Computed values

compound	space group	case	functional	remark	result
TiRu	Pm3̄m, cubic	osmium-for-titanium substitution (Os_Ti), chemical potentials bounded by the elemental phases or spontaneous vacancy formation, competing compounds not considered	PBEsol on r²SCAN geometries	not checked against measurements; may not be converged with the cell's size	solution energy of Os under Ru-rich conditions, relative to bulk Os 1.40 eV; solution energy of Os under Ti-rich conditions, relative to bulk Os 2.91 eV
Ag atom inserted into amorphous AlN	-	for q = 0, averaged over cells with only the lowest-energy site of each counted	r2SCAN	not checked against measurements; a learned potential made the glass; the glass settled further in some cells; charge or spin leaves the guest in some cells	incorporation energy with respect to bulk Ag 2.45 eV; solution energy relative to a free Ag atom -0.42 eV
divanadium nitride	P3̄1m, trigonal	platinum-for-nitrogen substitution (Pt_N), energetically preferred site among the inequivalent ones	PBEsol on r²SCAN geometries	not checked against measurements	Pt impurity formation energy, referenced to bulk Pt and N₂ 6.76 eV
TaN	P-6m2	interstitial Mg	RPBE on r²SCAN geometries	not checked against measurements	heat of solution of Mg from bulk magnesium 9.95 eV
hafnium(IV) carbide	Fm3̄m, cubic	silicon-for-carbon substitution (Si_C), chemical potentials bounded by the elemental phases or spontaneous vacancy formation, competing compounds not considered	PBEsol on r²SCAN geometries	not checked against measurements	solution energy of Si under Hf-rich conditions, relative to bulk Si 1.76 eV; solution energy of Si under C-rich conditions, relative to bulk Si 2.98 eV
niobium subnitride	P3̄1m, trigonal	interstitial palladium atom (Pdᵢ)	optB86b-vdW on r²SCAN geometries	not checked against measurements; a lower, disordered structure isn't counted	heat of solution of Pd from bulk palladium 5.23 eV
AlMo₃	Pm3̄n, cubic	ruthenium-for-molybdenum substitution (Ru_Mo), chemical potentials bounded by the elemental phases or spontaneous vacancy formation, competing compounds not considered	PBEsol on r²SCAN geometries	not checked against measurements	solution energy of Ru under Mo-rich conditions, relative to bulk Ru 0.19 eV; solution energy of Ru under Al-rich conditions, relative to bulk Ru -0.13 eV
zirconium disilicide	Cmcm, orthorhombic	yttrium-for-zirconium substitution (Y_Zr)	r2SCAN	not checked against measurements	dissolution energy of Y with elemental bulk Y and Zr as reference states 0.46 eV